Q: What does r²SCAN+rVV10 give for a single Ir adatom on Ir(100)?
A: The nearest-neighbor Ir distance at the lowest-energy site is 2.52 Å, the adatom height at the lowest-energy site, relative to the outermost atom of the clean surface is 1.66 Å, the q_Bader at the most stable adsorption site is -0.07 e and the abs(m_s) of the adatom from Hirshfeld partitioning, lowest-energy adsorption site is 0.82 μ_B.